Computed values

ordered In₀.₁₂₅Al₀.₈₇₅N (Cm), substitutional Sc impurity at the Al site (Sc_{Al}), chemically ordered alloy, 2a site, 4 N neighbors, mean bond length 1.91 Å / DD-RSH-CAM / d_min(Sc–N), q = +1: 2.04 angstrom / off-center displacement of Sc (charge state +1): 0.06 angstrom / d_min(Sc–N), q = 0: 2.04 angstrom / off-center displacement of Sc (charge state 0): 0.03 angstrom